Simulation summary

Q: What does r2SCAN meta-GGA give for a (151)-oriented surface of HfGaGe in Cmcm?
A: The electron work function is 3.9 eV.

Task: estimate the r2SCAN meta-GGA result for Ac5Ir2O12 in C2/m.
Answer: maximum local moment m_max 0.60 Bohr magnetons, net magnetization 0.00 T and FM stabilisation energy against the most favourable competing order -28 meV per magnetic atom

Q: What does r2SCAN meta-GGA give for CoIr3 in P63/mmc?
A: The maximum local moment m_max is 2.16 Bohr magnetons, the net magnetization is 0.73 T, the absolute spin polarisation at the Fermi level is 14 % and the FM stabilisation energy against the most favourable competing order is 58 meV per magnetic atom.

Q: What does r2SCAN+rVV10 give for CdSb2 in P-3m1?
A: The ρ is 7.13 g/cm³, the energy above the convex hull of competing phases is 108 meV/atom, the cohesive energy of the solid is 2.25 eV atom⁻¹ and the D(EF) is 0.41 per eV per atom.